First-principles data

Q: What does HSE give for Ta on Si's site in beta-Si3N4 (P63/m) (remark: this method missed its lab check)?
A: The highest stable charge is 1 e.

Task: estimate the DD-RSH-CAM result for an O interstitial in Zn3MgSe4 (P-43m) (chemically ordered alloy) (remark: a lower state may be missing; this method missed its lab check).
Answer: highest stable charge 1 e and lowest stable charge -2 e

Q: What does HSE give for P replacing Se in Zn7MgSe8 (F-43m) (ordered alloy, 16e, local environment 3Zn+1Mg, average bond 2.47 Å) (remark: a lower state may be missing; a further charge may be stable; not checked against measurements)?
A: The highest stable charge is 1 e and the lowest stable charge is -1 e.

Q: What does DD-RSH-CAM give for W replacing Ga in luzonite AlGa3As4 (P-43m) (chemically ordered alloy)?
A: The highest stable charge is 1 e and the lowest stable charge is -1 e.